Task: estimate the rev-vdW-DF2//r2SCAN+rVV10 result for the etch step (*O)2SiF2 + CF3(g) → (*O)SiF2(CF3) + *O• (CF3• breaking the Si-O back bond, from the Si side) on amorphous SiO2 with 4.1 F per nm² (at a site with one Si that starts bonded to F at 1.56, F at 1.58, O at 1.60 and O at 1.61 Å, whose 1.61 Å bond breaks, 1.45 nm² cell) (remark: not checked against measurements; one patch of a glass that a learned potential made; one site of one small amorphous model; the surface is metastable, as it has a lower form).
Answer: energy of adsorption before reaction (negative = favourable) -0.12 eV, product energy minus the sum of the isolated reactant energies 2.43 eV and reaction energy at the most favourable site found (product relative to separated reactants) 2.22 eV

Q: What does PBEsol + Landauer transport give for the fcc Rh(111) / 12.4 F atoms per nm² / fcc Rh(111) junction (listed from the bottom up, close-packed rows parallel, the two leads twinned) (remark: the same calculation in r2SCAN missed its lab check on sharp joins of pure metals; an idealized interface)?
A: The area-normalized resistance is 0.924 fΩ m², the ⟨R⟩, average electron reflection probability is 66.7 % and the specific Landauer conductance (per unit area) is 0.7216 ×10¹⁵ S/m².